First-principles data

Within HSE06 hybrid DFT, interstitial H near the interface of HfO2 on Ge(001) (7.0 Å into the Ge from interface 1, the upper (001) face of Ge against HfO2, bonded to 2 Ge at charge +1, bonded to 1 Ge at charge -1) (remark: one site in one model; this method missed its lab check) is found to have an isotropic HFCC (73Ge) of the atom with the largest spin population, charge state 0 of -77.8 MHz.
an extra hydrogen atom in an interstitial position near the boundary between HfO$_2$/SiO$_2$ and the (001) face of Si$_{0.75}$Ge$_{0.25}$ strained to match silicon (0.3 Å into the amorphous SiO2 from interface 4, the lower (001) face of Si0.75Ge0.25 against SiO2, bonded to 1 O at charge +1, bonded to 1 Si at charge -1) was studied in HSE06 hybrid DFT (remark: one site in one model; its rebonding leaves an atom further out short of a bond; this method missed its lab check), where its isotropic HFCC (73Ge) of the atom with the largest spin population, charge state 0 equals -129.4 MHz.
Within HSE06 hybrid DFT, O_i near the SiO$_2$/Si-strained Si$_{0.5}$Ge$_{0.5}$(001) interface (site 0.9 Å into the Si$_{0.5}$Ge$_{0.5}$ layer from interface 2, 0 charge state bonded to 1 Ge + 1 Si, -2 charge state bonded to 2 Si) (remark: one site in one model; its rebonding leaves an atom further out short of a bond; its depth differs with its charge; this method missed its lab check) is found to have an isotropic HFCC (73Ge) of the atom with the largest spin population, charge state -1 of -100.3 MHz.
Within HSE06 hybrid DFT, interstitial H near the interface of SiO2 on relaxed Si0.25Ge0.75(001) (site 1.8 Å into the Si$_{0.25}$Ge$_{0.75}$ layer from interface 2, +1 charge state bonded to 1 Ge + 1 Si, -1 charge state bonded to 1 Si) (remark: one site in one model; this method missed its lab check) is found to have an isotropic HFCC (73Ge) of the atom with the largest spin population, charge state 0 of -99.4 MHz.
Within HSE06 hybrid DFT, Ge on Si's site with added H near the interface of nitrided SiO2 on the polar faces of 4H-SiC (3.2 Å into 4H-SiC from interface 1, Si face (0001) of 4H-SiC against nitrided SiO$_2$) (remark: one site in one model; this method missed its lab check) is found to have an isotropic HFCC (73Ge) of the atom with the largest spin population, charge state 0 of -203.4 MHz.
an O vacancy near the interface of SiO2 on Ge(001) (0.4 Å into the Ge from interface 2, at a site bonded to 2 Ge) was studied in HSE06 hybrid DFT (remark: one site in one model; this method missed its lab check), where its isotropic HFCC (73Ge) of the atom with the largest spin population, charge state -1 equals -140.1 MHz.